PtPb4(101) surface in P4/nbm, slab thickness = 6.7 Å by r²SCAN+SOC (remark: doubtful) => density of states within about 0.2 eV of the Fermi level 0.347 states/eV per atom
Sr2FeH6 in Fm-3m, neutral H vacancy, 36-atom cell, from the pure elements by PET-OMat-S+D3(BJ) (machine-learned potential) => formation energy 1.64 eV